formula, symmetry, functional, result
BiCl2F, Immm, r²SCAN+rVV10, Bader volume averaged over Bi sites 19.5 Å3; Bader volume averaged over Cl sites 31.8 Å3; Bader volume averaged over F sites 17.9 Å3
Au2 Si1 Sr1, Cmcm, DFT-r2SCAN, rigidity modulus 28.2 GPa; modulus of elasticity 74.6 GPa; Poisson's ratio σ 0.32; calculated density 9.79 g/cm³; bulk modulus (K) 66.2 GPa; AU 1.5
Sb1 Se4 Si1 Tl1, P2_1/m, r²SCAN+rVV10, Bader volume averaged over Tl sites 30.9 Å3; Bader volume averaged over Sb sites 23.0 Å3; Bader volume averaged over Si sites 7.8 Å3; Bader volume averaged over Se sites 33.0 Å3
Hf3Pt12Zn, P4/mmm, DFT-r2SCAN, Fermi-level DOS projected onto Hf 5d orbitals (per eV per Hf atom) 0.14; Fermi-level DOS projected onto Pt 5d orbitals (per eV per Pt atom) 0.46; Fermi-level DOS projected onto Zn 3d orbitals (per eV per Zn atom) 0.006
C9H5Cl2NO, P2/c, r²SCAN+rVV10, abs(CQ) for N 4.11 MHz; frequency of the uppermost N NQR line 3.22 MHz
Ga2 In3 Mg2, P-1, DFT-r2SCAN, bulk modulus B0 49 GPa
Ga1 Mn4 Ta1, F-43m, DFT-r2SCAN, DOS at EF with SOC 0.73 per eV per atom
C4 Hf3 Mo1, R-3m, DFT-r2SCAN, absorption cross section per unit volume of a small sphere in water from 400 to 700 nm 15 μm²/μm³; absorption cross section per unit volume of a small sphere in water from 700 to 1350 nm 4.7 μm²/μm³
CH6N2O3, Pbcn, DFT-HSE06, calculated Eg (direct) 6.96 eV; calculated electronic band gap Eg with SOC included 6.71 eV
Mn3 P1 Se8, R-3m, r²SCAN+rVV10, Pugh's ductility index (B/G) 1.63; vl 3.56 km/s; S-wave velocity VS 2.07 km/s; average sound velocity 2.29 km/s; θD 246 K; glass limit of κ_lat 0.55 W m-1 K-1
Al1 Pd2 Sc2, Immm, DFT-r2SCAN, spectral width of the hyperbolic regime 0.00 eV; average interband ε₂ between 800 and 2500 nm 29
Sr6PdZn5, Cmmm, DFT-r2SCAN, bulk modulus B0 31 GPa